Calculated properties

We ran r2SCAN meta-GGA on LaCoAsN (P4/nmm) and found that its optical reflectivity R at 450 nm is 36 %, its optical reflectivity R at 550 nm is 35 %, its optical reflectivity R at 633 nm is 31 % and its optical reflectivity R at 650 nm is 30 %.
We ran r2SCAN meta-GGA on Ca2Cu3Al (#194) and found that its optical reflectivity R at 450 nm is 57 %, its optical reflectivity R at 550 nm is 67 %, its optical reflectivity R at 633 nm is 66 % and its optical reflectivity R at 650 nm is 65 %.
When Y6Ni2Ir (#71) is calculated with r2SCAN meta-GGA, the optical reflectivity R at 450 nm is 51 %, the optical reflectivity R at 550 nm is 55 %, the optical reflectivity R at 633 nm is 55 % and the optical reflectivity R at 650 nm is 55 %.
When Hf2Pd3Pt (#99) is calculated with r2SCAN meta-GGA, the optical reflectivity R at 450 nm is 37 %, the optical reflectivity R at 550 nm is 37 %, the optical reflectivity R at 633 nm is 40 % and the optical reflectivity R at 650 nm is 40 %.
We ran r2SCAN meta-GGA on Pd2Pt5In (#55) and found that its optical reflectivity R at 450 nm is 64 %, its optical reflectivity R at 550 nm is 68 %, its optical reflectivity R at 633 nm is 71 % and its optical reflectivity R at 650 nm is 71 %.
When Fe2BeP (#225) is calculated with r2SCAN meta-GGA, the optical reflectivity R at 450 nm is 51 %, the optical reflectivity R at 550 nm is 53 %, the optical reflectivity R at 633 nm is 46 % and the optical reflectivity R at 650 nm is 46 %.
When Ca2ZnSn (#11) is calculated with r2SCAN meta-GGA, the optical reflectivity R at 450 nm is 53 %, the optical reflectivity R at 550 nm is 58 %, the optical reflectivity R at 633 nm is 61 % and the optical reflectivity R at 650 nm is 62 %.
We ran r2SCAN meta-GGA on Cu12Al3Ge (P4/mmm) and found that its optical reflectivity R at 450 nm is 49 %, its optical reflectivity R at 550 nm is 55 %, its optical reflectivity R at 633 nm is 80 % and its optical reflectivity R at 650 nm is 82 %.
We ran r2SCAN meta-GGA on Ba3Mg4Ag4 (#71) and found that its optical reflectivity R at 450 nm is 62 %, its optical reflectivity R at 550 nm is 63 %, its optical reflectivity R at 633 nm is 66 % and its optical reflectivity R at 650 nm is 67 %.
We ran r2SCAN meta-GGA on La2Pd3Al (P63/mmc) and found that its optical reflectivity R at 450 nm is 48 %, its optical reflectivity R at 550 nm is 58 %, its optical reflectivity R at 633 nm is 61 % and its optical reflectivity R at 650 nm is 62 %.
When Y3NiPt2Pb3 (P-62m) is calculated with r2SCAN meta-GGA, the optical reflectivity R at 450 nm is 50 %, the optical reflectivity R at 550 nm is 51 %, the optical reflectivity R at 633 nm is 52 % and the optical reflectivity R at 650 nm is 53 %.
When BaSr2CaAg (#123) is calculated with r2SCAN meta-GGA, the optical reflectivity R at 450 nm is 45 %, the optical reflectivity R at 550 nm is 55 %, the optical reflectivity R at 633 nm is 56 % and the optical reflectivity R at 650 nm is 58 %.